Calculated properties

When the etch step (*O)Si(CH3)3 + HF(g) + H2O(g) → *OH + H2O(g) + SiF(CH3)3(g) (HF breaking the last Si-O back bond, with H2O as the proton's relay) on α-cristobalite SiO2(101) with surface densities of 2.4 × 10^14 cm⁻² OSiMe3 and 2.4 × 10^14 cm⁻² OH (1.63 nm² cell) is calculated with r²SCAN+rVV10, the lower bound on the transition state's imaginary frequency is 233 cm-1. When the point defect Si_{Hf} in baddeleyite-type HfO2 (charge +1, spin 1/2, about C1 symmetry, nucleus: Hf with 7 O at 2.03 to 2.27 Å, 2.15 Å from the atom with the most spin) is calculated with HSE06 (remark: the isotropic part lacks core polarization), the principal ¹⁷⁷Hf hyperfine value (smallest in size) is -6.76 MHz, the principal ¹⁷⁷Hf hyperfine value (middle in size) is -8.49 MHz and the principal ¹⁷⁷Hf hyperfine value (largest in size) is -9.18 MHz. When the initial uptake of RuO4 after the inhibitor 1,2,4-triazole (100 Pa; a layer with a one-molecule gap in each cell wherever it stays) on pristine TiN(100) compared to amorphous Si3N4 bearing NH2 (4.3 nm⁻²) and NH (4.3 nm⁻²) (precursor at 10 Pa) is calculated with transition-state theory on rev-vdW-DF2//r²SCAN+rVV10 (no better than guessing on published processes) (remark: this method missed its lab check on sticking probabilities; first steps on ideal surfaces, not a film's selectivity; one patch of a glass that a learned potential made; the limits are for a further step that takes 1 s or no time; the slab has a lower form; this approach missed its lab check on selectivity; uptake on TiN(100) may be too high), the lower limit of log10 of the uptake rate on TiN(100) over that on Si3N4 (350 °C) is 7.8 and the upper limit of log10 of the uptake rate on TiN(100) over that on Si3N4 (350 °C) is 10.1. When the point defect V_{B} in hexagonal BN (at the measured lattice, charge -2, spin 1/2, about Cs symmetry, nucleus: B with 3 N at 1.39 to 1.47 Å, 1.39 Å from the atom with the most spin, mean of 2 alike) is calculated with HSE06, the quadrupole coupling eQVzz/h of ¹¹B is 3.56 MHz, the field-gradient asymmetry η is 0.40, the net spin on the atom (in its Voronoi cell) is -0.004 electrons, the net s spin on the atom (in its PAW sphere) is -0.002 electrons and the net p spin on the atom (in its PAW sphere) is -0.008 electrons. We ran RPA@PBEsol//r²SCAN+rVV10 on TiCl4 adsorbed on OH/H2O-terminated GaN(0001), 3 OH and 1 H2O per 4 top Ga atoms (coverage 0.95 per nm², intact) (remark: not checked against measurements; partly dissociated, with a bond stretched by over 18%; the slab has an unscreened polarization field; the surface is metastable, as it has a lower form; a bond of the surface opens) and found that its adsorption energy (negative if bound) is -1.10 eV. We ran rev-vdW-DF2//r²SCAN+rVV10 on the reaction F* + Hf(NMe2)4 → NMe2* + HfF(NMe2)3 (Hf(NMe2)4 = tetrakis(dimethylamido)hafnium) on amorphous Si3N4 with 4.3 F and 4.3 NH per nm² (1.16 nm² cell) (remark: not checked against measurements; its edge-sharing tetrahedra may be unusually reactive; one patch of a glass that a learned potential made; the gaseous product is hardly bound there; the slab has a lower form) and found that its reaction energy (from the separated reactants to the adsorbed products) is -0.25 eV. Measurements on Ba (Im-3m) find a = 5.014 Å (bcc, 293 K). We ran PBEsol on Ba [Im-3m] (remark: the structure isn't fully relaxed) and found that its lattice constant a is 4.881 Å. We ran PBEsol on C at the coincidence-site-lattice interface Ir(111)/bcc Ta(110) (one solute atom per 0.77 nm², matched at 6:5 surface cells, rotated by 19.5°, Ta strained by 0.8% and -1.3%) (remark: not checked against measurements; an idealized interface, with no sites tried inside the Ta) and found that its segregation energy from an interstitial site in bulk Ir (negative if bound) (most stable site) is -2.54 eV. We ran r²SCAN+rVV10//rev-vdW-DF2 on splitting of chemisorbed CH3CHC into adsorbed CH2CHC and a hydrogen adatom on Si-terminated Mo3Si(110) (remark: not checked against measurements) and found that its reaction energy (each species adsorbed separately) is 0.23 eV. We ran rev-vdW-DF2 on AlCl on the (111) surface of rhodium and found that its zero-point energy change on adsorption is 0.04 eV, its net Bader charge on the adsorbate is 1.13 e, its work function change on adsorption (one adsorbate per 1.01 nm²) is 0.31 eV and its highest harmonic wavenumber of the adsorbate is 569 cm-1. When a substrate-free HfO2 film with a thickness of 6 cation layers, cut parallel to the (100) plane of the polar Pca21 crystal (polar axis c, 1×2 cell, bare, doped with 1 Si for Hf per 51 Å² cell, dopants in the second cation layer) is calculated with LDA on r²SCAN+rVV10 geometries (remark: not checked against measurements; the doped film is only metastable), the solution energy (taking up α-cristobalite and giving off monoclinic HfO2) is 0.289 eV per Si and the change on doping in the vacuum-level step (face near the dopants minus far face) is -0.20 eV. When the gas-phase reaction ZnCl(NMe2) → ZnHCl + MeN=CH2 is calculated with ωB97M-V//PBE0-D3(BJ) (remark: not checked against measurements), the activation enthalpy at 298 K (one step) is 181.7 kJ/mol, the Gibbs energy of activation at 298 K and 1 bar (one step) is 182 kJ/mol, the Gibbs energy of activation at 500 K and 1 bar (one step) is 181 kJ/mol and the Gibbs energy of activation at 700 K and 1 bar (one step) is 179 kJ/mol.